formula	theory	remark	result
trigonal HfS2(0001)/monoclinic AlNbO4(001) interface	r2SCAN+rVV10 with HSE06 band edges	-	valence offset (film less substrate) 1.40 eV; conduction offset (film less substrate) -1.86 eV
hexagonal Na3Sb(10-10)/trigonal Ge2As2Te5(0001) interface	r2SCAN+rVV10 with HSE06 band edges	-	valence offset (film less substrate) 0.16 eV; conduction offset (film less substrate) 0.60 eV
M'-GdTaO4(010)/orthorhombic YF3(101) interface	r2SCAN+rVV10 with HSE06 band edges	4f levels left out	valence offset (film less substrate) 1.99 eV; conduction offset (film less substrate) -2.72 eV
orthorhombic In4Se3(010)/zinc-blende BeTe(100) interface	r2SCAN+rVV10 with HSE06 band edges	-	valence offset (film less substrate) -0.06 eV; conduction offset (film less substrate) -1.82 eV
hexagonal YCuO2(10-10)/monoclinic ScAl3N4(010) [wurtzite (11-20)] interface	r2SCAN+rVV10 with HSE06 band edges	-	valence offset (film less substrate) 0.05 eV; conduction offset (film less substrate) -1.06 eV
rhombohedral AlF3(10-14)/orthorhombic BaTiO3(010) interface	r2SCAN+rVV10 with HSE06 band edges	-	valence offset (film less substrate) -4.07 eV; conduction offset (film less substrate) 3.16 eV
GaSe(0001) [P63/mmc]/tetragonal Bi2O2Se(101) interface	r2SCAN+rVV10 with HSE06 band edges	-	valence offset (film less substrate) -0.61 eV
tetragonal RbN3(112)/cubic CaSe(100) interface	r2SCAN+rVV10 with HSE06 band edges	-	valence offset (film less substrate) -1.86 eV; conduction offset (film less substrate) 0.85 eV
orthorhombic SrN6(011)/tetragonal PrSF(001) interface	r2SCAN+rVV10 with HSE06 band edges	4f levels left out	valence offset (film less substrate) -0.80 eV; conduction offset (film less substrate) 2.04 eV
zinc-blende ZnTe(110)/orthorhombic K2Se3(100) interface	r2SCAN+rVV10 with HSE06 band edges	-	valence offset (film less substrate) 1.00 eV; conduction offset (film less substrate) 1.55 eV
rhombohedral CdCN2(01-12)/tetragonal Ba4Sb2O(001) interface	r2SCAN+rVV10 with HSE06 band edges	-	valence offset (film less substrate) -1.15 eV; conduction offset (film less substrate) 1.50 eV
tetragonal HfO2(101)/trigonal SrZn2P2(0001) interface	r2SCAN+rVV10 with HSE06 band edges	-	valence offset (film less substrate) -3.90 eV; conduction offset (film less substrate) 0.96 eV